DFT results

- a-In–Ga–Zn–O with cation ratio In:Ga:Zn = 1:4:1, O atom (bonded to 1 In, 1 Ga and 1 Zn; 2.57 Å from the defect) at interstitial H (charge -1; as a hydroxyl; nearest metals Ga at 2.5 Å, Ga at 2.6 Å, In at 2.8 Å, Ga at 2.8 Å and Ga at 3.6 Å): r²SCAN (remark: such values missed their lab check; a learned potential made the glass; metals trap two of the electrons, and in HSE06 such forms are almost never as stable as charge +1) ¹⁷O quadrupole coupling C_Q (eQV_zz/h) 5.29 MHz, electric field gradient asymmetry parameter 0.33
- amorphous InZnO_x (In/Zn = 1/2), O atom (bonded to 1 In and 3 Zn; 3.94 Å from the defect) at interstitial H (charge -1; as H on metal; nearest metals In at 1.8 Å, Zn at 1.9 Å, Zn at 2.1 Å, In at 2.9 Å and In at 2.9 Å): LAK on r²SCAN geometries (remark: such values missed their lab check; a learned potential made the glass; usually not the lowest form at this charge) ¹⁷O quadrupole coupling C_Q (eQV_zz/h) 1.68 MHz
- amorphous Ga-Zn oxide (Ga:Zn = 1:2), O atom (neighbours Zn at 1.82 Å (which has 3 O), Zn at 1.93 Å (4 O), Zn at 1.95 Å (5 O); 3.61 Å from the defect) at an O vacancy (charge +2; the missing O was bonded to 2 Ga and 2 Zn; nearest metals Zn at 2.1 Å, Ga at 2.5 Å, Ga at 2.6 Å, Ga at 2.6 Å and Zn at 2.7 Å): r²SCAN (remark: such values missed their lab check; a learned potential made the glass; the sign means little, as η is near 1) ¹⁷O quadrupole coupling C_Q (eQV_zz/h) 4.13 MHz, electric field gradient asymmetry parameter 0.97
- a-In–Ga–Zn–O with cation ratio In:Ga:Zn = 1:3:2, O atom (bonded to 2 Ga and 1 Zn; 3.45 Å from the defect) at an O vacancy holding one H (charge -1; as H on metal; the missing O was bonded to 2 Ga and 1 Zn; nearest metals Ga at 1.5 Å, Ga at 1.7 Å, Zn at 2.3 Å, Ga at 3.2 Å and Ga at 3.3 Å): r²SCAN (remark: such values missed their lab check; a learned potential made the glass; metals trap two of the electrons, and in HSE06 such forms are almost never as stable as charge +1) ¹⁷O quadrupole coupling C_Q (eQV_zz/h) 4.19 MHz, electric field gradient asymmetry parameter 0.36
- amorphous GaZnO_x (Ga/Zn = 1/1), O atom (bonded to 2 Ga and 1 Zn; to 2 Ga and 2 Zn without the defect; 3.43 Å from the defect) at an O vacancy (charge +2; the missing O was bonded to 2 Ga and 1 Zn; nearest metals Zn at 2.1 Å, Ga at 2.1 Å, Ga at 2.5 Å, Ga at 3.1 Å and Ga at 3.7 Å): r²SCAN (remark: such values missed their lab check; a learned potential made the glass; includes a lasting rearrangement of the glass; the sign means little, as η is near 1) ¹⁷O quadrupole coupling C_Q (eQV_zz/h) 3.94 MHz, electric field gradient asymmetry parameter 0.91
- a-In–Ga–Zn–O with cation ratio In:Ga:Zn = 10:1:1, O atom (bonded to 2 In, 1 Ga and 1 Zn; 2.92 Å from the defect) at an O vacancy with one H 2.7 Å away (charge -1; as H on metal; the missing O was bonded to 3 In; the metals nearest to the vacant site are Ga at 1.6 Å, In at 2.1 Å, In at 2.1 Å, In at 2.2 Å and In at 3.9 Å): LAK on r²SCAN geometries (remark: such values missed their lab check; a learned potential made the glass; it may ionize in a larger cell; metals trap two of the electrons, and in HSE06 such forms are almost never as stable as charge +1) ¹⁷O quadrupole coupling C_Q (eQV_zz/h) 2.33 MHz
- a-In–Ga–Zn–O with cation ratio In:Ga:Zn = 5:1:6, O atom (bonded to 3 In and 1 Zn; 3.26 Å from the defect) at an O vacancy holding one H (charge -1; as H on metal; the missing O was bonded to 3 In and 1 Zn; nearest metals Zn at 1.7 Å, In at 1.9 Å, In at 2.7 Å, Zn at 3.1 Å and In at 3.2 Å): LAK on r²SCAN geometries (remark: such values missed their lab check; a learned potential made the glass; metals trap two of the electrons, and in HSE06 such forms are almost never as stable as charge +1) ¹⁷O quadrupole coupling C_Q (eQV_zz/h) -1.64 MHz
- amorphous In-Zn oxide (In:Zn = 5:1), O atom (bonded to 4 In; 3.14 Å from the defect) at an O vacancy with one H 2.3 Å away (charge -1; as H on metal; the missing O was bonded to 1 In and 2 Zn; the metals nearest to the vacant site are Zn at 1.5 Å, Zn at 1.6 Å, In at 1.8 Å, In at 3.0 Å and In at 3.7 Å): HSE06 on r²SCAN geometries (remark: such values missed their lab check; a learned potential made the glass; it may ionize in a larger cell; metals trap two of the electrons, and in HSE06 such forms are almost never as stable as charge +1) ¹⁷O quadrupole coupling C_Q (eQV_zz/h) 2.18 MHz
- amorphous InGaO_x (In/Ga = 1/1), O atom (bonded to 3 In and 1 Ga at 1.89 to 2.49 Å), pristine, quenched model 7: r²SCAN (remark: such values missed their lab check; a learned potential made the glass) ¹⁷O quadrupole coupling C_Q (eQV_zz/h) -2.26 MHz, electric field gradient asymmetry parameter 0.59
- amorphous Ga-Zn oxide (Ga:Zn = 5:1), O atom (bonded to 3 Ga at 1.84 to 2.01 Å) (the lower in coupling of 2 such), defect-free, quenched sample 8: HSE06 on r²SCAN geometries (remark: such values missed their lab check; a learned potential made the glass) ¹⁷O quadrupole coupling C_Q (eQV_zz/h) 3.83 MHz
- amorphous InGaO_x (In/Ga = 2/1), O atom (bonded to 1 In and 2 Ga; to 2 In and 2 Ga without the defect; 1.74 Å from the defect) at interstitial H (charge -1; as a hydroxyl; nearest metals In at 2.4 Å, Ga at 2.4 Å, In at 2.6 Å, In at 2.6 Å and In at 3.1 Å): HSE06 on r²SCAN geometries (remark: such values missed their lab check; a learned potential made the glass; metals trap two of the electrons, and in HSE06 such forms are almost never as stable as charge +1; includes a lasting rearrangement of the glass) ¹⁷O quadrupole coupling C_Q (eQV_zz/h) 3.36 MHz
- amorphous InGaO_x (In/Ga = 1/5), O atom (bonded to 3 Ga; to 1 In and 2 Ga without the defect; 2.10 Å from the defect) at an O vacancy holding one H (charge -1; as H on metal; the missing O was bonded to 3 Ga; nearest metals Ga at 1.8 Å, Ga at 1.8 Å, Ga at 2.6 Å, Ga at 3.4 Å and Ga at 3.5 Å): HSE06 on r²SCAN geometries (remark: such values missed their lab check; a learned potential made the glass; metals trap two of the electrons, and in HSE06 such forms are almost never as stable as charge +1; includes a lasting rearrangement of the glass) ¹⁷O quadrupole coupling C_Q (eQV_zz/h) 4.67 MHz
- amorphous GaZnO_x (Ga/Zn = 2/1), O atom (bonded to 2 Ga and 1 Zn; 2.85 Å from the defect) at interstitial H (charge -1; as H on metal; nearest metals Ga at 1.6 Å, Ga at 2.0 Å, Ga at 2.5 Å, Ga at 3.1 Å and Zn at 3.4 Å): LAK on r²SCAN geometries (remark: such values missed their lab check; a learned potential made the glass; usually not the lowest form at this charge) ¹⁷O quadrupole coupling C_Q (eQV_zz/h) 4.20 MHz
- amorphous In-Zn oxide (In:Zn = 1:3), O atom (bonded to 1 In and 3 Zn; 3.51 Å from the defect) at an O vacancy with one H 2.4 Å away (charge -1; as H on metal; the missing O was bonded to 1 In and 3 Zn; the metals nearest to the vacant site are In at 1.7 Å, Zn at 1.8 Å, Zn at 2.0 Å, Zn at 2.3 Å and In at 3.3 Å): r²SCAN (remark: such values missed their lab check; a learned potential made the glass; it may ionize in a larger cell; metals trap two of the electrons, and in HSE06 such forms are almost never as stable as charge +1) ¹⁷O quadrupole coupling C_Q (eQV_zz/h) 2.29 MHz, electric field gradient asymmetry parameter 0.50
- amorphous In-Ga-Zn oxide (In:Ga:Zn = 1:1:4), O atom (of a hydroxyl; neighbours Zn at 1.98 Å (which has 3 O), Zn at 2.01 Å (4 O), Zn at 2.15 Å (5 O); H at 1.002 Å; 1.0 Å from the defect) at interstitial H (charge -1; as a hydroxyl; nearest metals Zn at 2.3 Å, Zn at 2.7 Å, Zn at 2.7 Å, Ga at 2.8 Å and In at 2.8 Å): LAK on r²SCAN geometries (remark: such values missed their lab check; a learned potential made the glass; metals trap two of the electrons, and in HSE06 such forms are almost never as stable as charge +1; includes a lasting rearrangement of the glass) ¹⁷O quadrupole coupling C_Q (eQV_zz/h) -3.94 MHz, electric field gradient asymmetry parameter 0.53
- amorphous In-Ga oxide (In:Ga = 1:2), O atom (bonded to 1 In and 2 Ga at 1.85 to 2.17 Å), defect-free, quenched sample 4: r²SCAN (remark: such values missed their lab check; a learned potential made the glass) ¹⁷O quadrupole coupling C_Q (eQV_zz/h) 5.17 MHz, electric field gradient asymmetry parameter 0.29
- a-In–Ga–Zn–O with cation ratio In:Ga:Zn = 3:1:2, O atom (bonded to 4 In; 2.61 Å from the defect) at an O vacancy with one H 2.3 Å away (charge -1; as H on metal; the missing O was bonded to 3 In and 1 Ga; the metals nearest to the vacant site are Ga at 1.8 Å, In at 2.1 Å, In at 2.3 Å, In at 2.7 Å and Zn at 3.0 Å): HSE06 on r²SCAN geometries (remark: such values missed their lab check; a learned potential made the glass; the structure isn't a minimum in HSE06; it may ionize in a larger cell; metals trap two of the electrons, and in HSE06 such forms are almost never as stable as charge +1) ¹⁷O quadrupole coupling C_Q (eQV_zz/h) 1.39 MHz
- amorphous InGaO_x (In/Ga = 3/1), O atom (bonded to 1 In and 2 Ga; 2.88 Å from the defect) at an O vacancy holding one H (charge +1; as H on metal; the missing O was bonded to 3 In and 1 Ga; nearest metals Ga at 1.8 Å, In at 2.2 Å, In at 2.3 Å, In at 2.8 Å and Ga at 3.4 Å): LAK on r²SCAN geometries (remark: such values missed their lab check; a learned potential made the glass) ¹⁷O quadrupole coupling C_Q (eQV_zz/h) 4.63 MHz
- a-In–Ga–Zn–O with cation ratio In:Ga:Zn = 4:1:1, O atom (bonded to 2 In, 1 Ga and 1 Zn at 1.88 to 2.20 Å), pristine, quenched model 7: HSE06 on r²SCAN geometries (remark: such values missed their lab check; a learned potential made the glass) ¹⁷O quadrupole coupling C_Q (eQV_zz/h) -2.02 MHz
- a-In–Ga–Zn–O with cation ratio In:Ga:Zn = 2:1:2, O atom (bonded to 1 In, 1 Ga and 2 Zn at 1.95 to 2.18 Å), pristine, quenched model 7: r²SCAN (remark: such values missed their lab check; a learned potential made the glass) ¹⁷O quadrupole coupling C_Q (eQV_zz/h) 2.39 MHz, electric field gradient asymmetry parameter 0.46
- a-In–Ga–Zn–O with cation ratio In:Ga:Zn = 2:3:1, O atom (bonded to 1 In, 2 Ga and 1 Zn at 1.88 to 2.61 Å), pristine, quenched model 7: HSE06 on r²SCAN geometries (remark: such values missed their lab check; a learned potential made the glass) ¹⁷O quadrupole coupling C_Q (eQV_zz/h) -4.54 MHz
- a-In–Ga–Zn–O with cation ratio In:Ga:Zn = 3:2:1, O atom (bonded to 2 In and 2 Ga; 3.66 Å from the defect) at an O vacancy holding one H (charge +1; as H on metal; the missing O was bonded to 1 In, 1 Ga and 1 Zn; nearest metals Ga at 1.8 Å, In at 2.1 Å, Zn at 2.3 Å, Ga at 3.1 Å and In at 3.7 Å): LAK on r²SCAN geometries (remark: such values missed their lab check; a learned potential made the glass) ¹⁷O quadrupole coupling C_Q (eQV_zz/h) 2.66 MHz
- amorphous In2O3, O atom (bonded to 3 In at 2.09 to 2.18 Å), defect-free, quenched sample 5: r²SCAN (remark: such values missed their lab check; a learned potential made the glass) ¹⁷O quadrupole coupling C_Q (eQV_zz/h) 3.79 MHz, electric field gradient asymmetry parameter 0.26
- a-In–Ga–Zn–O with cation ratio In:Ga:Zn = 2:1:1, O atom (bonded to 1 Ga and 2 Zn; 3.71 Å from the defect) at an O vacancy (charge +2; the missing O was bonded to 3 In and 1 Ga; nearest metals In at 2.2 Å, In at 2.3 Å, Ga at 2.4 Å, In at 2.5 Å and In at 3.3 Å): r²SCAN (remark: such values missed their lab check; a learned potential made the glass) ¹⁷O quadrupole coupling C_Q (eQV_zz/h) 5.47 MHz, electric field gradient asymmetry parameter 0.47
- amorphous InZnO_x (In/Zn = 1/5), O atom (bonded to 5 Zn; to 4 Zn without the defect; 3.57 Å from the defect) at interstitial H (charge -1; as a hydroxyl; nearest metals Zn at 2.0 Å, Zn at 2.3 Å, Zn at 2.5 Å, Zn at 2.5 Å and Zn at 2.8 Å): r²SCAN (remark: such values missed their lab check; a learned potential made the glass; it may ionize in a larger cell; metals trap two of the electrons, and in HSE06 such forms are almost never as stable as charge +1) ¹⁷O quadrupole coupling C_Q (eQV_zz/h) 2.71 MHz, electric field gradient asymmetry parameter 0.74
- a-In–Ga–Zn–O with cation ratio In:Ga:Zn = 3:1:1, O atom (bonded to 3 In; 2.77 Å from the defect) at an O vacancy holding one H (charge +1; as H on metal; the missing O was bonded to 1 In and 2 Ga; nearest metals Ga at 1.9 Å, Ga at 2.2 Å, In at 2.8 Å, In at 3.4 Å and In at 3.5 Å): HSE06 on r²SCAN geometries (remark: such values missed their lab check; a learned potential made the glass) ¹⁷O quadrupole coupling C_Q (eQV_zz/h) 5.46 MHz
- amorphous InZnO_x (In/Zn = 2/1), O atom (bonded to 3 In and 1 Zn; 3.43 Å from the defect) at an O vacancy holding two H (charge 0; as two H on metals; the missing O was bonded to 4 In; nearest metals In at 2.1 Å, In at 2.3 Å, In at 2.4 Å, In at 2.8 Å and Zn at 3.7 Å): LAK on r²SCAN geometries (remark: such values missed their lab check; a learned potential made the glass) ¹⁷O quadrupole coupling C_Q (eQV_zz/h) 2.78 MHz
- a-In–Ga–Zn–O with cation ratio In:Ga:Zn = 5:1:3, O atom (bonded to 2 In and 1 Zn at 1.84 to 2.12 Å), pristine, quenched model 6: HSE06 on r²SCAN geometries (remark: such values missed their lab check; a learned potential made the glass) ¹⁷O quadrupole coupling C_Q (eQV_zz/h) 5.27 MHz
- amorphous Ga-Zn oxide (Ga:Zn = 1:5), O atom (bonded to 4 Zn; to 5 Zn without the defect; 3.37 Å from the defect) at interstitial H (charge +1; as a hydroxyl; nearest metals Ga at 2.4 Å, Zn at 2.4 Å, Zn at 2.5 Å, Ga at 2.6 Å and Zn at 2.7 Å): LAK on r²SCAN geometries (remark: such values missed their lab check; a learned potential made the glass) ¹⁷O quadrupole coupling C_Q (eQV_zz/h) -2.29 MHz
- amorphous InZnO_x (In/Zn = 1/1), O atom (bonded to 3 In and 1 Zn; 3.03 Å from the defect) at an O vacancy holding two H (charge +2; as one H on metal and a hydroxyl; the missing O was bonded to 3 In; nearest metals In at 1.9 Å, In at 2.3 Å, In at 2.7 Å, Zn at 3.3 Å and Zn at 3.4 Å): r²SCAN (remark: such values missed their lab check; a learned potential made the glass; includes a lasting rearrangement of the glass) ¹⁷O quadrupole coupling C_Q (eQV_zz/h) 1.52 MHz, electric field gradient asymmetry parameter 0.67
- low-density a-InGaZnO₄ model with ρ = 5.53 g·cm⁻³, O atom (bonded to 2 Ga and 1 Zn; 2.56 Å from the defect) at an O vacancy holding two H (charge 0; as two H on metals; the missing O was bonded to 3 In and 1 Ga; nearest metals Ga at 1.9 Å, In at 2.3 Å, In at 2.4 Å, In at 2.8 Å and Zn at 3.3 Å): LAK on r²SCAN geometries (remark: such values missed their lab check; a learned potential made the glass; includes a lasting rearrangement of the glass) ¹⁷O quadrupole coupling C_Q (eQV_zz/h) 5.01 MHz
- amorphous In-Ga-Zn oxide (In:Ga:Zn = 1:2:1), O atom (bonded to 1 Ga and 2 Zn at 1.80 to 1.93 Å), defect-free, quenched sample 6: r²SCAN (remark: such values missed their lab check; a learned potential made the glass) ¹⁷O quadrupole coupling C_Q (eQV_zz/h) 5.15 MHz, electric field gradient asymmetry parameter 0.61